Task: estimate the r2SCAN+rVV10 result for a free-standing (111) film of 4 cation layers cut from monoclinic (P21/c) HfO2 (bare) (remark: not checked against measurements).
Answer: average surface M–O_2c bond length 1.99 Å, average net atomic charge (Bader) of surface oxygen with 2 cation neighbors -1.26 e, average surface M–O_3c bond length 2.14 Å, average net atomic charge (Bader) of surface oxygen with 3 cation neighbors -1.33 e, average surface M–O_4c bond length 2.20 Å and average net atomic charge (Bader) of surface oxygen with 4 cation neighbors -1.34 e

Q: What does r2SCAN+rVV10 give for a free-standing (011) film of 8 cation layers cut from monoclinic (P21/c) Hf0.5Zr0.5O2 (Hf and Zr in alternate planes, bare) (remark: not checked against measurements)?
A: The average surface M–O_2c bond length is 1.98 Å, the average net atomic charge (Bader) of surface oxygen with 2 cation neighbors is -1.21 e, the average surface M–O_3c bond length is 2.12 Å and the average net atomic charge (Bader) of surface oxygen with 3 cation neighbors is -1.33 e.